Y2SbTe (space group P4/mmm), (110) slab, 9.2 Å thick film
functional: HISS+SOC
remark: doubtful
density of states within about 0.2 eV of the Fermi energy: 0.310 states/eV per atom

Cd2AlIn3O8 (space group R-3m)
functional: MACE-MPA-0 (machine-learned potential)
polycrystalline transverse sound velocity: 2.785 km/s
elastic Debye temperature θ_D: 390.8 K

PbSnSSe (space group Cm), (010) slab, 12.6 Å thick film
functional: hybrid DFT (HSE06)
electron affinity χ: 3.28 eV

La2ScTe2S2 (space group I4/mmm), neutral interstitial nitrogen atom, 35 atoms/cell
functional: DFT (r2SCAN)
greatest distance moved by any host atom: 1.880 angstrom

Fe2Co5Ge (space group Pbam), (100) slab, 12.2 Å thick film
functional: DFT (PBEsol)
net magnetization: 1.43 μ_B/atom

zinc-blende InAs (space group F-43m), Ru substituting for In, 1 in 16
functional: DFT (PBEsol)
energy of substitution: 2.00 eV

Cd2Mn3O8 (space group C2/m), (110) slab, 5.0 Å thick film
functional: DFT (PBEsol)
remark: not the ground state
electron affinity χ: 4.67 eV

LiNbO3-type ZnTiO3, ruthenium-on-zinc substitution, 1 out of 8
functional: DFT (r2SCAN)
theoretical widest gap in the density of states around E_F: 1.710 eV
theoretical HOMO-LUMO gap: 1.710 eV
experiment: undoped ZnTiO3 (R-3): band gap 3.1 eV

SrPdP (space group P6_3/mmc), (11-20) slab, 6.1 Å thick film
functional: hybrid DFT (HSE06)
theoretical E_gap: 0.00 eV

CrPd14Te (space group P4/mmm), neutral vacant palladium site (site 5 of 5), 32-atom cell, μ_i = μ_i(pure element)
functional: PET-OMat-S (machine-learned potential)
E_f: 1.00 eV

TaSn3S8 (space group P-3m1), neutral vacant sulfur site (site 1 of 4), 36 atoms/cell
functional: r2SCAN+D3(BJ)
average displacement of first-nearest-neighbor atoms away from the defect site: 0.400 angstrom
greatest distance moved by any host atom: 0.432 angstrom

Mn2PtPd (space group Pmmm)
functional: MS1
remark: not the ground state; doubtful: it includes the strain energy of another functional's geometry
ΔE_f: -0.53 eV atom⁻¹